DFT results

With r2SCAN+rVV10 on r2SCAN geometries, we obtain for an additional rhodium atom in the amorphous SiO₂ matrix (charge 0, mean over cells' lowest sites) (remark: not checked against measurements; a learned potential made the glass) a solution energy (against bulk Rh) of 3.81 eV and a solution energy (against a free Rh atom) of -1.98 eV. With LAK on r2SCAN geometries, we obtain for an O atom (bonded to 3 In; 3.14 Å from the defect) at an O vacancy (charge +2; the missing O was bonded to 3 In and 1 Zn; nearest metals Zn at 2.3 Å, In at 2.3 Å, In at 2.4 Å, In at 2.7 Å and Zn at 3.1 Å) in amorphous indium gallium zinc oxide with an atomic ratio of In:Ga:Zn = 10:1:1 (remark: such values missed their lab check; a learned potential made the glass) a quadrupole coupling C_Q of ¹⁷O of 5.67 MHz. With ωB97M-V on a saddle from the learned potential OrbMol-v2, we obtain for the gas-phase oxidative addition CoCp(CO) + CH4 → CoH(CH3)Cp(CO) (remark: not checked against measurements; DFT didn't confirm this saddle) a transition-state electronic energy relative to the separated reactants (triplet path) of 170.9 kJ/mol. With ωB97M-V//ωB97X-D3(BJ), we obtain for the gas-phase reaction e + CF₃CH₂OH → CH₂OH⁺ + CF₃ + 2e (parent molecule: 2,2,2-trifluoroethanol) a thermochemical threshold energy at 0 K of 11.59 eV.